Relaxed structures from a DFT study of the etch step *SbH + HCl(g) → Cl (on 1 Ga) + *SbH-H (HCl splitting its H-Cl bond; once the site has reacted with 1 HCl) on bare GaSb(110)

They can include metastable forms, forms that only their symmetry keeps from distorting, and reference structures, such as a clean host or a free molecule. Many lattices were held, and may come from another functional. Learned potentials proposed many of the starting structures, and made any amorphous part.

A slab (2 Cl, 30 Ga, 2 H and 30 Sb atoms), relaxed in r2SCAN+rVV10 with the first 24 atoms held:
64
Lattice="12.9496 0 0 0 12.209 0 0 0 25" pbc="T T F"
Sb 2.157 4.775 6.002
Sb 6.475 4.777 6
Sb 10.793 4.775 6.002
Sb 2.159 10.876 6
Sb 6.475 10.875 6.001
Sb 10.791 10.876 6
Ga 0 3.484 6.759
Ga 4.317 3.487 6.758
Ga 8.633 3.487 6.758
Ga 0 9.585 6.756
Ga 4.316 9.586 6.758
Ga 8.633 9.586 6.758
Sb 0 1.48 8.437
Sb 4.318 1.482 8.436
Sb 8.632 1.482 8.436
Ga 2.156 6.043 8.356
Ga 6.475 6.041 8.355
Ga 10.794 6.043 8.356
Sb 0 7.59 8.443
Sb 4.316 7.584 8.438
Sb 8.634 7.584 8.438
Ga 2.16 12.147 8.351
Ga 6.475 12.145 8.352
Ga 10.789 12.147 8.351
Ga 0.007 3.02 10.604
Ga 4.301 3.03 10.59
Ga 8.64 3.044 10.578
Sb 2.158 4.582 10.594
Sb 6.466 4.572 10.565
Sb 10.802 4.572 10.595
Ga 0.001 9.11 10.61
Ga 8.642 9.146 10.587
Ga 4.299 9.152 10.586
Sb 2.138 10.683 10.591
Sb 6.471 10.678 10.587
Sb 10.807 10.676 10.584
Sb 4.295 1.512 12.741
Sb 8.643 1.451 12.686
Ga 6.462 6.14 12.712
Sb 8.665 7.586 12.744
Sb 0.006 1.484 12.77
Sb 0.002 7.538 12.754
Sb 4.281 7.622 12.763
Ga 2.171 12.141 12.828
Ga 10.805 12.13 12.819
Ga 6.445 12.168 12.798
Ga 2.161 5.988 12.867
Ga 10.79 5.986 12.861
Ga 0.023 9.554 14.414
Ga 8.679 9.596 14.417
Ga 0.002 3.464 14.5
Ga 4.282 9.624 14.471
Ga 8.752 3.239 14.585
Sb 6.405 4.458 14.746
Ga 4.092 3.059 14.878
Sb 6.511 10.88 15.146
Sb 2.137 4.788 15.238
Sb 10.784 4.752 15.248
Sb 2.128 10.911 15.216
Sb 10.831 10.873 15.185
H 6.555 5.484 16.105
H 7.51 0.691 16.173
Cl 4.359 1.719 16.618
Cl 8.337 1.631 16.67

A slab (2 Cl, 30 Ga, 2 H and 30 Sb atoms), relaxed in r2SCAN+rVV10 with the first 24 atoms held:
64
Lattice="12.9496 0 0 0 12.209 0 0 0 25" pbc="T T F"
Sb 2.157 4.775 6.002
Sb 6.475 4.777 6
Sb 10.793 4.775 6.002
Sb 2.159 10.876 6
Sb 6.475 10.875 6.001
Sb 10.791 10.876 6
Ga 0 3.484 6.759
Ga 4.317 3.487 6.758
Ga 8.633 3.487 6.758
Ga 0 9.585 6.756
Ga 4.316 9.586 6.758
Ga 8.633 9.586 6.758
Sb 0 1.48 8.437
Sb 4.318 1.482 8.436
Sb 8.632 1.482 8.436
Ga 2.156 6.043 8.356
Ga 6.475 6.041 8.355
Ga 10.794 6.043 8.356
Sb 0 7.59 8.443
Sb 4.316 7.584 8.438
Sb 8.634 7.584 8.438
Ga 2.16 12.147 8.351
Ga 6.475 12.145 8.352
Ga 10.789 12.147 8.351
Ga 0.005 3.022 10.602
Ga 4.295 3.023 10.598
Ga 8.633 3.047 10.575
Sb 2.151 4.583 10.596
Sb 6.459 4.564 10.563
Sb 10.8 4.574 10.59
Ga 0.017 9.134 10.592
Ga 4.316 9.142 10.593
Ga 8.631 9.148 10.585
Sb 2.158 10.689 10.593
Sb 6.472 10.692 10.603
Sb 10.807 10.668 10.567
Sb 8.632 1.458 12.684
Ga 6.473 6.083 12.741
Sb 0.002 7.584 12.746
Sb 8.649 7.575 12.733
Sb 0.007 1.496 12.777
Sb 4.298 1.511 12.753
Ga 10.804 6.024 12.831
Sb 4.29 7.585 12.757
Ga 2.168 12.148 12.831
Ga 10.797 12.152 12.766
Ga 2.151 6.002 12.863
Ga 6.439 12.151 12.852
Ga 0.044 9.591 14.428
Ga 4.292 9.602 14.432
Ga 8.552 9.569 14.414
Ga 0.037 3.505 14.484
Ga 8.867 3.23 14.592
Sb 6.469 4.387 14.797
Ga 4.106 3.053 14.893
Sb 10.752 10.837 15.096
Sb 2.17 4.808 15.236
Sb 10.838 4.823 15.212
Sb 2.151 10.917 15.218
Sb 6.444 10.89 15.22
H 9.774 0.543 16.109
H 6.592 5.458 16.125
Cl 8.993 1.544 16.619
Cl 4.285 1.72 16.644

A slab (2 Cl, 30 Ga, 2 H and 30 Sb atoms), relaxed in r2SCAN+rVV10 with the first 24 atoms held:
64
Lattice="12.9496 0 0 0 12.209 0 0 0 25" pbc="T T F"
Sb 2.157 4.775 6.002
Sb 6.475 4.777 6
Sb 10.793 4.775 6.002
Sb 2.159 10.876 6
Sb 6.475 10.875 6.001
Sb 10.791 10.876 6
Ga 0 3.484 6.759
Ga 4.317 3.487 6.758
Ga 8.633 3.487 6.758
Ga 0 9.585 6.756
Ga 4.316 9.586 6.758
Ga 8.633 9.586 6.758
Sb 0 1.48 8.437
Sb 4.318 1.482 8.436
Sb 8.632 1.482 8.436
Ga 2.156 6.043 8.356
Ga 6.475 6.041 8.355
Ga 10.794 6.043 8.356
Sb 0 7.59 8.443
Sb 4.316 7.584 8.438
Sb 8.634 7.584 8.438
Ga 2.16 12.147 8.351
Ga 6.475 12.145 8.352
Ga 10.789 12.147 8.351
Sb 6.471 4.555 10.543
Ga 0.004 3.014 10.603
Ga 4.302 3.017 10.602
Ga 8.647 3.03 10.594
Sb 2.156 4.567 10.594
Sb 10.801 4.568 10.595
Ga 0.001 9.112 10.614
Ga 4.296 9.163 10.574
Ga 8.65 9.164 10.573
Sb 2.137 10.692 10.589
Sb 6.473 10.688 10.599
Sb 10.813 10.691 10.589
Ga 6.472 6.214 12.601
Sb 8.631 1.463 12.731
Sb 4.252 7.607 12.718
Sb 8.687 7.612 12.719
Sb 0.004 1.488 12.776
Sb 4.31 1.487 12.752
Sb 0.009 7.54 12.765
Ga 2.163 12.141 12.833
Ga 10.797 12.14 12.834
Ga 2.157 5.962 12.873
Ga 10.797 5.991 12.853
Ga 6.456 12.137 12.851
Ga 0.002 9.562 14.429
Ga 4.303 9.592 14.423
Ga 8.635 9.597 14.423
Ga 0.013 3.471 14.502
Ga 8.744 3.274 14.625
Sb 6.444 4.585 14.645
Ga 4.202 3.139 14.803
Sb 10.803 4.777 15.247
Sb 6.469 10.849 15.201
Sb 2.147 10.877 15.195
Sb 10.8 10.871 15.191
Sb 2.169 4.76 15.262
H 6.512 5.585 16.03
H 6.719 1.908 16.633
Cl 4.815 1.902 16.653
Cl 8.093 1.909 16.735

A slab (2 Cl, 30 Ga, 2 H and 30 Sb atoms), relaxed in r2SCAN+rVV10 with the first 24 atoms held:
64
Lattice="12.9496 0 0 0 12.209 0 0 0 25" pbc="T T F"
Sb 2.157 4.775 6.002
Sb 6.475 4.777 6
Sb 10.793 4.775 6.002
Sb 2.159 10.876 6
Sb 6.475 10.875 6.001
Sb 10.791 10.876 6
Ga 0 3.484 6.759
Ga 4.317 3.487 6.758
Ga 8.633 3.487 6.758
Ga 0 9.585 6.756
Ga 4.316 9.586 6.758
Ga 8.633 9.586 6.758
Sb 0 1.48 8.437
Sb 4.318 1.482 8.436
Sb 8.632 1.482 8.436
Ga 2.156 6.043 8.356
Ga 6.475 6.041 8.355
Ga 10.794 6.043 8.356
Sb 0 7.59 8.443
Sb 4.316 7.584 8.438
Sb 8.634 7.584 8.438
Ga 2.16 12.147 8.351
Ga 6.475 12.145 8.352
Ga 10.789 12.147 8.351
Ga 0.005 3.009 10.604
Ga 4.301 3.015 10.602
Ga 8.649 3.036 10.589
Sb 2.157 4.561 10.58
Sb 6.469 4.552 10.558
Sb 10.802 4.56 10.58
Ga 0.003 9.127 10.594
Ga 4.308 9.169 10.574
Ga 8.636 9.151 10.588
Sb 2.14 10.693 10.585
Sb 6.477 10.704 10.616
Sb 10.806 10.679 10.579
Ga 6.467 6.196 12.633
Sb 4.3 1.482 12.746
Sb 8.632 1.467 12.714
Sb 0.001 7.538 12.719
Sb 4.255 7.622 12.724
Sb -0.001 1.485 12.777
Ga 2.152 5.984 12.824
Ga 10.797 5.982 12.822
Sb 8.682 7.6 12.752
Ga 2.161 12.13 12.835
Ga 10.79 12.123 12.819
Ga 6.46 12.135 12.897
Ga 0.003 9.548 14.38
Ga 4.31 9.613 14.436
Ga 8.63 9.611 14.438
Ga 0.015 3.502 14.464
Sb 6.094 4.648 14.761
Ga 9.242 2.834 14.859
Ga 3.944 2.966 14.891
H 7.665 3.927 15.028
Sb 2.127 4.828 15.221
Sb 10.849 4.838 15.234
Sb 2.127 10.864 15.192
Sb 6.471 10.873 15.248
Sb 10.821 10.859 15.178
H 6.223 5.683 16.116
Cl 8.818 1.662 16.643
Cl 4.238 1.723 16.667
